## (1 1 0)-oriented TaPt surface (Pmma, orthorhombic), slab thickness = 9.5 Å
AM05 results
remark: doubtful: it includes the strain energy of another functional's geometry
γ_surf: 2.9 J/m^2

## (1 1 0)-oriented YScIn2N4 surface (P4mm, tetragonal), slab thickness = 11.7 Å
r2SCAN results
γ_surf: 1.0 J/m^2

## (0 0 1)-oriented SrNi2Ga2 surface (Fddd, orthorhombic), slab thickness = 9.4 Å
optPBE-vdW results
remark: doubtful: it includes the strain energy of another functional's geometry
γ_surf: 1.3 J/m^2

## (1 0 0)-oriented Pt4Pd3 surface (Immm, orthorhombic), slab thickness = 5.5 Å
BEEF-vdW results
remark: doubtful: it includes the strain energy of another functional's geometry
γ_surf: 1.8 J/m^2

## (10-10)-oriented Sc3Pt2Sn3 surface (P-62m, hexagonal), slab thickness = 19.3 Å
HSE06 results
remark: doubtful: it includes the strain energy of another functional's geometry
γ_surf: 1.5 J/m^2

## (10-10)-oriented CrPdP surface (P-62m, hexagonal), slab thickness = 21.9 Å
SevenNet-0 (machine-learned potential) results
γ_surf: 0.9 J/m^2

## (0 0 1)-oriented BaIrAs2 surface (Cmcm, orthorhombic), slab thickness = 11.3 Å
PET-OMat-S (machine-learned potential) results
γ_surf: 0.5 J/m^2

## YAu6Al (C2/m), (010) surface, 10.8 Å film
PBEsol results
γ_surf: 1.2 J/m^2

## (1 1 0)-oriented HfPd5In4 surface (P4/mmm, tetragonal), slab thickness = 4.7 Å
HISS results
remark: doubtful: it includes the strain energy of another functional's geometry
γ_surf: 1.1 J/m^2

## Ba2Pd6CuP (R-3m), (11-20) surface, 13.6 Å film
HSE06 results
remark: doubtful: it includes the strain energy of another functional's geometry
γ_surf: 0.8 J/m^2

## (0 1 0)-oriented B5PAs2Sb2 surface (Imm2, orthorhombic), slab thickness = 3.5 Å
PBEsol results
γ_surf: 1.0 J/m^2

## MoN2 (molybdenum dinitride) (P-6m2, hexagonal), (11-20) surface plane, slab thickness = 11.5 Å
LDA results
remark: doubtful: it includes the strain energy of another functional's geometry
γ_surf: 3.7 J/m^2